In2GaAlN4 [I-4], -1.5% equibiaxial strain in (001)
functional: GGA-PBEsol
energy relative to the unstrained cell: 3.736 meV/atom
mean in-plane stress, positive in tension: -3.041 GPa

InAlO3 [R3c], +1% equibiaxial strain in (0001)
functional: SevenNet-l3i5 (machine-learned potential)
energy relative to the unstrained cell: 2.806 meV/atom
mean in-plane stress, positive in tension: 4.196 GPa

ordered Hg0.5Zn0.5Te [R3m], [1-100]–[0001] shear strain: +1.5%
functional: rev-vdW-DF2
energy relative to the unstrained cell: 0.227 meV/atom
shear stress: 0.179 GPa

Hf2Zr3S10, sheet, -2.4% biaxial strain in its plane
functional: GGA-PBE
energy relative to the unstrained cell: 13.44 meV/atom
mean in-plane stress, positive in tension: -2.426 N/m

LiScCoH5 [P4/nmm], +1.5% equibiaxial strain in (001)
functional: PET-OMat-S (machine-learned potential)
energy relative to the unstrained cell: 1.595 meV/atom
mean in-plane stress, positive in tension: 1.974 GPa

Hg5S4Te [I-4m2], +1% biaxial strain in the (100) plane
functional: GGA-PBEsol
energy relative to the unstrained cell: 1.285 meV/atom
mean in-plane stress, positive in tension: 0.784 GPa

Zn2As2O7 [C2/m], +1.5% biaxial strain in (100), no Poisson relaxation
functional: PET-OMat-S+D3(BJ) (machine-learned potential)
energy relative to the unstrained cell: 4.605 meV/atom
mean in-plane stress, positive in tension: 3.869 GPa

Ni5CuAl6 [Cmmm], [001]–[100] shear strain: +3.6%
functional: EAM (force field)
energy relative to the unstrained cell: 3.442 meV/atom
shear stress: 2.293 GPa

LiF2H [R-3m], -1% equibiaxial strain in (0001)
functional: GGA-PBE
energy relative to the unstrained cell: 0.937 meV/atom
mean in-plane stress, positive in tension: -0.857 GPa

CuI, nanosheet, uniaxial strain εyy = -1.5%, y in-plane and ⊥ shortest lattice vector
functional: PET-OMat-S (machine-learned potential)
energy relative to the unstrained cell: 0.995 meV/atom
uniaxial stress, positive in tension: -0.506 N/m

GaAl4PAs4 [R3m], -2% biaxial strain in the (0001) plane
functional: GGA-PBE
energy relative to the unstrained cell: 9.404 meV/atom
mean in-plane stress, positive in tension: -3.375 GPa

InAlPAs [R3m], -2% equibiaxial strain in (0001)
functional: GFN1-xTB (tight binding)
energy relative to the unstrained cell: 6.285 meV/atom
mean in-plane stress, positive in tension: -2.236 GPa